Computed values

| Crystal | Symmetry | Case | Functional | Remark | Result |
|---|---|---|---|---|---|
| monoclinic HfO₂ | P2₁/c | Sc_Hf-Liᵢ complex, charge +1, spin 1/2, about C1 symmetry, nucleus: Sc with 7 O at 2.04 to 2.27 Å and 1 Li at 2.43 Å, part of the defect, 2.19 Å from the atom with the most spin | hybrid DFT (HSE06) | transition-metal guests' couplings missed their lab check | isotropic component of the ⁴⁵Sc hyperfine interaction -9.76 MHz; axial ⁴⁵Sc HFC parameter b (A∥ = A_iso + 2b) 0.53 MHz |
| α-SiO₂(0001) (quartz) with 9.7 geminal Si–OH groups per nm² | - | surface O atom (bonded to 2 Si, and to C of the adsorbate; 1.4 Å below the adsorbate-free surface's top heavy atom) beside intact adsorbed CH2, at a coverage of 0.70/nm² | r2SCAN+rVV10 | at best metastable, as a reacted form is lower | shortest O–Si bond 1.72 angstrom; d_max(O–Si) 1.73 angstrom; r(O_surf–C_ads) 1.58 angstrom |